We ran transition-state theory on rev-vdW-DF2//r²SCAN+rVV10 on the reaction O-H* + Ru(acac)2(CO)2 → O-Ru(acac)(CO)2* + Hacac (Ru(acac)2(CO)2 = bis(acetylacetonato)dicarbonylruthenium) at a full inhibitor layer of bis(dimethylamino)dimethylsilane (bound by SiMe2(NMe2)2 + H* → SiC4H12N* + C2H7N; 2.1 per nm²), less one molecule per cell, on amorphous SiO₂ with 4.1 OH/nm² (10 Pa gas pressure, 1.45 nm² cell) (remark: not checked against measurements; one patch of a glass that a learned potential made; the reference layer relaxed to a lower form; the slab has a lower form; with estimated vibrations) and found that its Arrhenius activation energy at 250 °C, relative to the adsorbed state is 1.84 eV, its lg(k/s⁻¹) for the reaction starting from the adsorbed state, 250 °C is -6.0, its decadic logarithm of the reverse reaction rate constant, k in s⁻¹, at 250 °C is 7.5, its kB T² d ln k_des/dT for the gaseous product at 250 °C is 0.67 eV, its log10 k in s⁻¹ for the product desorption step at 250 °C is 12.4 and its base-10 logarithm of the reactive sticking coefficient, 250 °C is -16.6.
We ran transition-state theory on optB88-vdW//r²SCAN+rVV10 on the reaction Ru(chd)(CO)3 → C9H7O3Ru* + H* (by C-H scission, on the surface's metal atoms; Ru(chd)(CO)3 = tricarbonyl(1,3-cyclohexadiene)ruthenium) at a full inhibitor layer of butanal (bound by butanal → C4H7O* + ½ H2; 5.6 per nm²), less one molecule per cell, on bare TiN(100) slab (10 Pa gas pressure, 1.78 nm² cell) (remark: not checked against measurements; its electronic state is in doubt; with estimated vibrations) and found that its Arrhenius activation energy at 250 °C, relative to the adsorbed state is 2.04 eV, its lg(k/s⁻¹) for the reaction starting from the adsorbed state, 250 °C is -7.3 and its base-10 logarithm of the reactive sticking coefficient, 250 °C is -19.1.
When the reaction Si-H* + SiMe3(NMe2) → Si-NMe2* + SiHMe3 (SiMe3(NMe2) = (dimethylamino)trimethylsilane) on β-phase Si₃N₄ (0001) facet with areal densities [Si-H] = 6.0 nm⁻² and [NH] = 6.0 nm⁻² (10 Pa gas pressure, 1.50 nm² cell) is calculated with transition-state theory on HSE06-D3(BJ)//r²SCAN+rVV10 (remark: r2SCAN+rVV10 missed its lab check on sticking probabilities; with estimated vibrations), the Arrhenius activation energy at 250 °C, relative to the adsorbed state is 2.14 eV, the lg(k/s⁻¹) for the reaction starting from the adsorbed state, 250 °C is -10.4, the decadic logarithm of the reverse reaction rate constant, k in s⁻¹, at 250 °C is -7.9 and the base-10 logarithm of the reactive sticking coefficient, 250 °C is -22.4.
We ran transition-state theory on r²SCAN+rVV10 on the reaction O-H* + HfCl4 → O-HfCl3* + HCl at a full inhibitor layer of (dimethylamino)trimethylsilane (bound by SiMe3(NMe2) + H* → SiC3H9* + C2H7N; 2.5 per nm²), less one molecule per cell, on amorphous HfO₂ with 6.7 OH/nm² (10 Pa gas pressure, 1.19 nm² cell) (remark: not checked against measurements; from a constrained structure, not a true saddle; one patch of a glass that a learned potential made; the products lie above the transition state; with estimated vibrations) and found that its Arrhenius activation energy at 250 °C, relative to the adsorbed state is 1.44 eV, its base-10 logarithm of the Arrhenius A factor for reaction from the adsorbed precursor state in s⁻¹ at 250 °C is 13.1, its lg(k/s⁻¹) for the reaction starting from the adsorbed state, 250 °C is -0.7 and its base-10 logarithm of the reactive sticking coefficient, 250 °C is 0.0.
We ran transition-state theory on rev-vdW-DF2//r²SCAN+rVV10 on the reaction [C4H12NSi]* + Ru(tmm)(CO)3 → [C4H12NSi]Ru(tmm)(CO)2* + CO (Ru(tmm)(CO)3 = tricarbonyl(trimethylenemethane)ruthenium) at a full inhibitor layer of bis(dimethylamino)dimethylsilane (bound by SiMe2(NMe2)2 + H* → SiC4H12N* + C2H7N; 1.8 per nm²) on amorphous Al₂O₃ with 7.2 OH/nm² (10 Pa gas pressure, 1.11 nm² cell) (remark: not checked against measurements; an unconfirmed saddle; one patch of a glass that a learned potential made; the slab has a lower form; with estimated vibrations) and found that its Arrhenius activation energy at 250 °C, relative to the adsorbed state is 1.99 eV, its lg(k/s⁻¹) for the reaction starting from the adsorbed state, 250 °C is -7.2, its decadic logarithm of the reverse reaction rate constant, k in s⁻¹, at 250 °C is 6.4 and its base-10 logarithm of the reactive sticking coefficient, 250 °C is -21.1.
We ran transition-state theory on optB88-vdW//r²SCAN+rVV10 on the reaction NMe3 → C3H8N* + H* (by C-H scission; NMe3 = trimethylamine) on clean ruthenium (0001) surface (10 Pa gas pressure, 1.01 nm² cell) (remark: r2SCAN+rVV10 missed its lab check on sticking probabilities) and found that its Arrhenius activation energy at 250 °C, relative to the adsorbed state is 0.63 eV, its lg(k/s⁻¹) for the reaction starting from the adsorbed state, 250 °C is 6.8, its decadic logarithm of the reverse reaction rate constant, k in s⁻¹, at 250 °C is 4.1 and its base-10 logarithm of the reactive sticking coefficient, 250 °C is 0.0.
When the reaction Hf(OiPr)4 → C12H27HfO4* + H* (by C-H scission; Hf(OiPr)4 = tetraisopropoxohafnium) on clean tungsten (110) surface (10 Pa gas pressure, 1.48 nm² cell) is calculated with transition-state theory on r²SCAN+rVV10 (remark: this method missed its lab check on sticking probabilities; with estimated vibrations), the Arrhenius activation energy at 250 °C, relative to the adsorbed state is 0.53 eV, the base-10 logarithm of the Arrhenius A factor for reaction from the adsorbed precursor state in s⁻¹ at 250 °C is 12.7, the lg(k/s⁻¹) for the reaction starting from the adsorbed state, 250 °C is 7.6, the decadic logarithm of the reverse reaction rate constant, k in s⁻¹, at 250 °C is 0.6 and the base-10 logarithm of the reactive sticking coefficient, 250 °C is 0.0.
When the reaction SiMe3(NHSiMe3) → C6H18NSi2* + H* (by C-H scission; SiMe3(NHSiMe3) = hexamethyldisilazane) on clean copper (111) surface (10 Pa gas pressure, 0.88 nm² cell) is calculated with transition-state theory on optB88-vdW//r²SCAN+rVV10 (remark: r2SCAN+rVV10 missed its lab check on sticking probabilities; crowded by its periodic images), the Arrhenius activation energy at 250 °C, relative to the adsorbed state is 1.34 eV, the lg(k/s⁻¹) for the reaction starting from the adsorbed state, 250 °C is -1.4, the decadic logarithm of the reverse reaction rate constant, k in s⁻¹, at 250 °C is 6.8 and the base-10 logarithm of the reactive sticking coefficient, 250 °C is -9.9.